Sr4Li4CuAg3O8 in Pm | r²SCAN (remark: doubtful: the cell and its end members may not have kept one structure) | alloy formation enthalpy from the P-4m2 parent compounds SrLiCuO2 and SrLiAgO2: -6.558 meV/atom
Sr2Li2CuAgO4 in C2 | LDA+U (remark: doubtful: it includes the strain energy of another functional's geometry) | alloy formation enthalpy from the P-4m2 parent compounds SrLiCuO2 and SrLiAgO2: -13.87 meV/atom